Calculated properties

When F on O's site in amorphous In-Zn oxide (In:Zn = 5:1) is calculated with HSE06 (relaxed in HSE06) (remark: a learned potential made the glass; not checked against measurements; the sites that gave a value needn't be typical; some of the neutral vacancies are shallow in r2SCAN, and may ionise in a larger cell), the standard deviation over sites of the Fermi level, counted upwards from the conduction band minimum, at which the ion takes two electrons and parts into a neutral O vacancy and a distant ion (charge +1) is 0.40 eV.

When strontium and tantalum co-doped ZrO2, antipolar orthorhombic phase (Pbca), at 3.12% and 6.25% of cation sites, respectively (stress-free, one quasi-random Zr29Ta2SrO64 cell) is calculated with r2SCAN+rVV10, the mean q_B(Ta) is 3.04 e, the mean q_B(Zr) is 2.69 e, the mean q_B(Sr) is 1.59 e and the mean q_B(O) is -1.34 e.

We ran B3LYP-D4/C-PCM on the Si(OH)3-CH3 cluster (model of a low-k organosilicate) at the second transition state of its aqueous Si-C bond cleavage by HF (no further explicit waters, etchant at 1 mol/L, associative path; at this point: Si-C breaks and H transfer) and found that its Si–C distance to the leaving group is 2.173 Å and its imaginary frequency magnitude is 1524 cm^-1.

When oxygen interstitial near the heterointerface of an amorphous Hf0.5Zr0.5O2 film on amorphous SiO2 (4.0 Å into the amorphous Hf0.5Zr0.5O2 from interface 1, bonded to 3 Hf + 1 O at charge +2, bonded to 1 Hf + 1 Si at charge -2) is calculated with TASK (remark: one site in one model; one charge is only metastable; the glass itself may hold the carrier; includes a wider rearrangement of the stack; the defect moves or rebonds away from this site; not converged with the cell's size; the same calculation in HSE06 missed its lab check), the E(+2/+1) − E_V, with E_V of amorphous Hf0.5Zr0.5O2 is -0.10 eV, the E(+2/0) − E_V, with E_V of amorphous Hf0.5Zr0.5O2 is -0.43 eV and the E(+1/0) − E_V, with E_V of amorphous Hf0.5Zr0.5O2 is -0.76 eV.

We ran binary-encounter-Bethe (BEB) theory on Hartree-Fock orbitals with an ωB97M-V threshold on gaseous SiF3(StBu) (name: (tert-butanethiolato)trifluorosilane) (remark: this method missed its lab check) and found that its peak total electron-impact ionisation cross-section is 17.7 Å².

When Mn replacing Ga at an edge-type threading dislocation with an a-type Burgers vector in GaN (space group P63mc) (Burgers vector 1/3⟨11-20⟩, line along [0001], glide plane (1-100), core structure: 8 ring, one defect per 10.4 Å of line) is calculated with r2SCAN, the nearest-neighbor distance of Mn in bulk, q = 0 is 1.92 Å, the Löwdin charge of Mn in the bulk, charge state 0 is 1.42 e, the Hirshfeld magnetic moment of Mn in the bulk in charge state 0 is 3.55 Bohr magnetons and the ΔV_rel (bulk, q = 0) is 1.3 Å³.

When chemical (antisite) disorder in Co2Si (space group Pnma) (long-range order parameter 0.91, where 1 is ordered and 0 random, begun with parallel moments, atoms at rest, averaged over directions, two spin channels in parallel) is calculated with PBEsol + Kubo-Greenwood (remark: not checked against measurements; may be somewhat high, as the method gives the perfect crystal a resistivity too; spin mixing could raise it; unreliable and perhaps mostly an artifact, as the method gives even the perfect crystal a sizable resistivity; the host has few or slow carriers, so it may be off severalfold; any ferromagnetism of this host is weak, and may not be real), the residual (zero-temperature) resistivity is 132 uOhm cm.

When HF2⁻-induced Ge–Ge cleavage of Ge(GeH3)(OH)2-GeH3 in water (cluster model for Ge) (4 further explicit waters, etchant at 1 mol/L, associative path) is calculated with ωB97M-V/SMD//B3LYP-D4 (remark: this method missed its lab check), the electronic energy of the pre-reaction complex with respect to the separated reactants is -50.7 kJ/mol, the electronic energy of TS1 (Ge–F bond formation) relative to the isolated reactants is 3.8 kJ/mol, the electronic energy of formation of the first intermediate (adduct) from the isolated reactants is -19.3 kJ/mol, the E_el(TS2) − E_el(separated reactants) for Ge-Ge cleavage and H transfer is 49.5 kJ/mol, the ΔE_elec of INT2 (bond broken, new group on the center) vs. separated reactants is 48.1 kJ/mol and the relative electronic energy of TS3 (H transfer, separated reactants set to zero) is 58.7 kJ/mol.

We ran HSE06 on a substitutional F impurity at the O site complexed with a substitutional Sr impurity at the Hf site (F(O)–Sr(Hf)) in ordered Hf0.5Zr0.5O2 (space group Pc) (polar orthorhombic phase, Hf and Zr in alternate (001) planes, charge 0, spin 1/2, on the O site with 2 Hf and 1 Zr at a mean 2.11 Å, about C1 symmetry, nucleus: F with 1 Zr at 2.15 Å, 1 Hf at 2.17 Å, 1 Sr at 2.25 Å and 1 O at 2.35 Å, part of the defect, 5.23 Å from the atom with the most spin) (remark: this charge is never the stable one; the defect's images may have set the spin's place; in a test radical the isotropic part was over 25% off the all-electron value) and found that its ¹⁹F hyperfine A-tensor eigenvalue with the smallest absolute value is -2.45 MHz, its principal fluorine-19 hyperfine coupling of intermediate magnitude is -2.62 MHz, its principal fluorine-19 hyperfine coupling of greatest magnitude is 4.15 MHz and its core-polarisation correction to a_iso(¹⁹F) is -0.60 MHz.

When an O atom (bonded to 1 In, 1 Ga and 2 Zn; 2.53 Å from the defect) at an O vacancy with one H 2.4 Å away (charge -1; as H on metal; the missing O was bonded to 2 In, 1 Ga and 1 Zn; the metals nearest to the vacant site are In at 1.5 Å, In at 1.8 Å, Zn at 2.6 Å, Ga at 2.9 Å and Zn at 3.7 Å) in amorphous In-Ga-Zn-O (In:Ga:Zn = 5:1:3) is calculated with HSE06 on r2SCAN geometries (remark: such values missed their lab check; a learned potential made the glass; it may ionize in a larger cell; metals trap two of the electrons, and in HSE06 such forms are almost never as stable as charge +1), the ¹⁷O C_Q is 3.88 MHz.

We ran DD-PBE0 on HSE06 geometries on Au on Al's site in alpha-Al2O3 (space group R-3c) (charge -1, spin 1/2, about C1 symmetry, nucleus: O with 3 Al at 1.81 to 1.93 Å and 1 Au at 2.05 Å, 2.05 Å from the atom with the most spin) and found that its ¹⁷O isotropic hyperfine coupling constant is -47.2 MHz, its A_dip(¹⁷O) (A∥ = A_iso + 2A_dip) is -19.5 MHz and its integrated spin magnetization in the atom's Voronoi volume is 0.105 electrons.

We ran LAK on r2SCAN geometries on an O atom (bonded to 4 Ga; 3.16 Å from the defect) at an O vacancy (charge 0; the missing O was bonded to 1 In and 2 Ga; nearest metals In at 1.6 Å, Ga at 1.7 Å, Ga at 2.4 Å, Ga at 3.2 Å and Ga at 3.7 Å) in indium gallium oxide (amorphous, 1 In per 2 Ga) (remark: such values missed their lab check; a learned potential made the glass; the sign means little, as η is near 1) and found that its ¹⁷O C_Q is -2.54 MHz.

We ran r2SCAN+rVV10 on SiH3(NMe2) adsorbed on bare Si(111), with adatoms and rest atoms (2×2) (coverage 0.65 per nm², intact) (remark: at best metastable, as a reacted form is lower in r2SCAN+rVV10) and found that its energy cost of deforming the surface to its adsorbed geometry is 0.10 eV, its deformation energy of the adsorbate is 0.25 eV, its interaction energy of the strained adsorbate and surface in the distortion/interaction analysis is -1.60 eV and its change in nonlocal dispersion energy on adsorption is -0.29 eV.

When the reaction Sc(acac)3* → Sc(CH3C(O)CHC(CH2)O)(acac)2* + H* on Al/Sc-terminated Al3Sc(111) precovered with 3.4 C2H5 per nm² (2.03 nm² cell, acac: acetylacetonate) is calculated with rev-vdW-DF2 (remark: this method missed its lab check on clean surfaces' barriers; any barrier to entering the layer is left out), the TS energy vs. gas-phase reactant is -0.35 eV.

We ran r2SCAN with half a core hole on an O atom (neighbours Ga at 1.83 Å (which has 4 O), Ga at 1.84 Å (4 O), Zn at 1.94 Å (4 O); 2.25 Å from the defect) at an O vacancy (charge 0; the missing O was bonded to 2 Ga and 1 Zn; nearest metals Ga at 1.4 Å, Ga at 1.7 Å, Zn at 2.3 Å, Ga at 3.1 Å and Ga at 3.1 Å) in gallium zinc oxide (amorphous, 2 Ga per 1 Zn) (remark: such values missed their lab check; a learned potential made the glass) and found that its O K-edge XANES onset shift (same atom, with defect minus without) is 0.32 eV and its ΔE_centroid (O K-edge XAS, relative to the same atom without the defect) is 0.12 eV.

We ran r2SCAN on C migration by the interstitial mechanism in zinc-blende InP (space group F-43m) (path: the lowest for long-range travel, charge +2) (remark: a rival form or path lies close; this method missed its lab check) and found that its activation energy for migration under hydrostatic strain, volume change -1.5% is 1.146 eV, its activation energy for migration under hydrostatic strain, volume change +1.5% is 1.187 eV, its lowest migration barrier over all orientations under -2% biaxial strain in the (001) plane is 0.957 eV, its lowest migration barrier over all orientations under +2% biaxial strain in the (001) plane is 1.093 eV, its E_m under [110] uniaxial stress at -1% strain (most favourable orientation) is 1.082 eV and its E_m under [110] uniaxial stress at +1% strain (most favourable orientation) is 1.121 eV.